DFT results

Compound, System, Method, Remark, Initial-state O 1s binding-energy shift (relative to its element's mean in the defect-free film) [eV], Initial-state O 1s binding-energy shift (relative to the same atom without the defect) [eV]
am-InGaZnO4, "O atom (of a hydroxyl; neighbours Ga at 2.08 Å (which has 5 O), Zn at 2.11 Å (4 O), In at 2.19 Å (5 O); H at 0.973 Å; 0.97 Å from the defect) at an O vacancy holding two H (charge +2; as one H on metal and a hydroxyl; the missing O was bonded to 2 In and 1 Ga; nearest metals Ga at 1.8 Å, In at 2.1 Å, In at 3.0 Å, Ga at 3.7 Å and Ga at 3.7 Å)", r²SCAN, "not checked against measurements; a learned potential made the glass; without the cell's charged background, about 0.2 eV higher per unit of positive charge; with the core hole its sign may differ", 0.94, 1.97